Computed values

Calculations on CrV$_{5}$O$_{12}$ (C2) with r²SCAN+U yield a hole mass (at 5° from [10−1]) of 7.9 m_e, a hole mass (along b) of 15 m_e and a hole mass (at 28° from the normal to the ab plane) of 27 m_e.
With r²SCAN, we obtain for GdScO$_{3}$ (R-3) a hole mass (in the ab plane) of 2.9 m_e and a hole mass (along c) of 3.4 m_e.
With r²SCAN, we obtain for PrEr$_{3}$S$_{6}$ (P2$_{1}$/m) a hole mass (at 3° from [10−1]) of 0.35 m_e, a hole mass (along b) of 1.4 m_e and a hole mass (at 5° from [101]) of 1.9 m_e.
With r²SCAN+rVV10, we obtain for BaCaMgP$_{2}$ (Cmc2$_{1}$) a hole mass (along c) of 0.26 m_e, a hole mass (along b) of 1.3 m_e and a hole mass (along a) of 1.3 m_e.
With r²SCAN, we obtain for LaGaO$_{3}$ (P4/mbm) a hole mass (in the ab plane) of 1.1 m_e and a hole mass (along c) of 1.4 m_e.
Calculations on BaUI$_{6}$ (Cc) with r²SCAN+rVV10 yield a hole mass (at 17° from the normal to the bc plane) of 22 m_e and a hole mass (at 17° from c) of 42 m_e.
Calculations on RaNiAtO$_{6}$ (C2) with r²SCAN+U yield a hole mass (at 4° from [10−1]) of 3.3 m_e, a hole mass (at 3° from [101]) of 6.9 m_e and a hole mass (along b) of 7.0 m_e.
With r²SCAN, we obtain for LuZn$_{3}$GaO$_{6}$ (R3m) a hole mass (in the ab plane) of 1.5 m_e.
Calculations on MnGa$_{2}$Cl$_{8}$ (Pc) with r²SCAN+U+rVV10 yield a hole mass (at 6° from the normal to the bc plane) of 7.0 m_e, a hole mass (at 6° from c) of 30 m_e and a hole mass (along b) of 37 m_e.
With r²SCAN+rVV10, we obtain for BaICl (Pnma) a hole mass (along c) of 0.87 m_e, a hole mass (along b) of 1.7 m_e and a hole mass (along a) of 3.8 m_e.
With r²SCAN, we obtain for CsMgPO$_{4}$ (P2$_{1}$/c) a hole mass (along b) of 3.6 m_e, a hole mass (at 10° from a) of 14 m_e and a hole mass (at 10° from the normal to the ab plane) of 38 m_e.
With r²SCAN+U, we obtain for NaCoScCl6 (P-31c) a hole mass (in the ab plane) of 5.3 m_e and a hole mass (along c) of 22 m_e.